First-principles data

Zr$_{2}$Ru$_{3}$PdSi$_{3}$ (Amm2); LDA (remark: doubtful: it includes the strain energy of another functional's geometry); ΔE$_{f}$: -0.79 eV atom⁻¹
Ni$_{4}$Au$_{3}$In$_{3}$ (P2/m); r²SCAN; cell length a: 5.235 Å; cell parameter along the b axis: 4.114 Å; c-axis length: 7.758 Å; calculated density: 11.68 g cm⁻³; mean nearest-neighbour distance: 2.592 Å; lattice parameter β (conventional cell): 95.25 degrees
Ca$_{2}$GaBi$_{4}$ (I4/mmm), $\mathrm{V_{Bi}}^{0}$, 28 atoms per supercell; r²SCAN; N(E) within ~0.4 eV of E$_{F}$: 0.375 states/eV per atom
Ti$_{2}$V$_{2}$GeSi (P4mm), $\mathrm{v_{Ti}}^{0}$ (next to 1 Ge and 4 Si), 24 atoms per supercell; LDA; N(E) within ~0.4 eV of E$_{F}$: 0.752 states/eV per atom
PdS (P63/mmc), (11-20) surface, 7.2 Å film; GGA-PBEsol; surface energy σ: 0.62 J/m^2
Rb2TiBr4I2 (C2/m); r²SCAN; calculated band gap: 1.43 eV
Cd$_{3}$Hg$_{3}$S$_{4}$Te$_{2}$ (P3m1), $\mathrm{I_{Te}}$ (site 1 of 2), sublattice concentration 1/6; PET-OMat-S+D3(BJ) (machine-learned potential); energy of substitution: -0.60 eV
Ca$_{2}$BeN$_{2}$ (I4/mmm), (1 0 0) face, 7.0 Å slab; TASK; VBM depth below vacuum: 1.10 eV
Ca2CdO3 (Immm), (001) surface, 20.0 Å film; HISS; calculated band gap: 3.22 eV
Sr$_{2}$HfSnO$_{6}$ (I4/m), $\mathrm{Pb_{Sn}}$, sublattice concentration 1/4; HSE06@PBE; calculated largest eigenvalue gap in the neighborhood of the Fermi level: 4.620 eV; calculated energy separation between the highest filled and lowest empty states: 4.620 eV
TiPt$_{2}$S$_{2}$Se$_{4}$ (P-3m1), $\mathrm{P_{Se}}$ (site 1 of 2), sublattice concentration 1/16; rVV10; N(E) within ~0.4 eV of E$_{F}$: 0.453 states/eV per atom
beryllium diphosphide (BeP$_{2}$) (P2$_{1}$/c), (0 0 1) face, 3.4 Å slab; HSE; calculated E$_{g}$ (direct): 1.455 eV
YScAs (P4/nmm), (0 0 1) face, 15.5 Å slab; GGA-PBEsol; E$_{vac}$ − E$_{F}$: 2.69 eV
YRu$_{2}$CP (C2/c); AM05; N(E) within ~0.4 eV of E$_{F}$: 0.368 states/eV per atom
CaNbB$_{4}$ (P6/mmm), (11-20) face, 4.6 Å slab; r2SCAN+D3(BJ); calculated band gap: 0.00 eV
6H-BaRuO3 (P63/mmc), K substituting for Ba (site 1 of 2), 1 in 6; r²SCAN; energy of substitution: 3.11 eV
MgIn$_{2}$Ga$_{9}$ (P4/mmm), $\mathrm{Pb_{In}}$, sublattice concentration 1/8; r²SCAN (remark: doubtful: it relaxed to a cell whose proportions differ from the given one's by over 8%); N(E) within ~0.4 eV of E$_{F}$: 0.394 states/eV per atom
VZrCN (R-3m), (11-20) face, 7.7 Å slab; GGA-PBEsol; calculated band gap: 0.00 eV
Zr$_{4}$CSb$_{2}$As (P-3m1), (11-20) face, 9.0 Å slab; r²SCAN; N(E) within ~0.2 eV of E$_{F}$: 0.447 states/eV per atom
ZrNbMn$_{2}$ (Fm-3m), $\mathrm{W_{Nb}}$, sublattice concentration 1/8; r2SCAN+rVV10; N(E) within ~0.4 eV of E$_{F}$: 0.686 states/eV per atom; degree of spin polarisation around E$_{F}$: -42.70 %; maximum spin magnetic moment on a single atom: 0.502 Bohr magnetons
GeSi$_{3}$ (Pm), $\mathrm{Bi_{Ge}}$ (next to 3 Ge and 1 Si), sublattice concentration 1/8; r²SCAN; energy of substitution: 1.65 eV
La$_{2}$Ru$_{3}$RhSi$_{2}$P$_{2}$ (C2); MACE-MPA-0 (machine-learned potential); modulus of rigidity (Hill average): 73.85 GPa; Hill-averaged Young's modulus: 186.2 GPa; highest phonon frequency at q = 0 for the cell used in the calculation: 340.1 1/cm; LaRu$_{2}$SiP–LaRh$_{2}$SiP mixing energy (I4mm endmembers as reference): -5.623 meV/atom; ν (Hill average): 0.261; longitudinal wave speed c$_{L}$ in a polycrystal: 5.443 km/s
HfMoGe (Pnma), (1 0 0) face, 3.5 Å slab; GGA-PBEsol; surface energy σ: 2.66 J/m^2
TaCoSi (Pnma), $\mathrm{V_{Co}}^{0}$, 24-atom supercell, elemental reference states; HSE (remark: doubtful: it includes the strain energy of another functional's geometry); energy of formation: 2.08 eV
C15 UIr$_{2}$, $\mathrm{Zr_{U}}$, sublattice concentration 1/8; HSE (remark: doubtful); total spin moment per cell: 15.31 Bohr magnetons
BaPtGa$_{3}$ (I4mm), $\mathrm{Ga_{Pt}}^{0}$, 25 atoms per supercell; HSE12; N(E) within ~0.4 eV of E$_{F}$: 0.366 states/eV per atom
Hf$_{3}$ZrS$_{7}$Se (P3m1), $\mathrm{V_{S}}^{0}$ (site 3 of 7), 36-atom supercell, elemental reference states; r2SCAN+D3(BJ); energy of formation: 3.92 eV
orthorhombic antiperovskite Ba$_{3}$GeO, (0 0 1) face, 11.2 Å slab; r²SCAN; electron affinity: 1.56 eV
Ir$_{3}$ZnGa$_{2}$ (P4/mmm), (1 1 0) face, 8.5 Å slab; r²SCAN; surface energy σ: 1.84 J/m^2
PbFe$_{2}$HfO$_{6}$ (Amm2); SevenNet-0 (machine-learned potential) (remark: not the ground state); bulk modulus: 68 GPa
Ru2PtCuAl2 (P4/mmm), (110) surface, 6.4 Å film; r²SCAN; mean nearest-neighbour distance: 2.529 Å; z$_{max}$ − z$_{min}$ of the slab's atomic positions: 4.379 Å; separation of the closest pair of atoms: 2.470 Å
Co2PtNi3 (R-3m); r²SCAN; ΔE$_{f}$: -0.05 eV atom⁻¹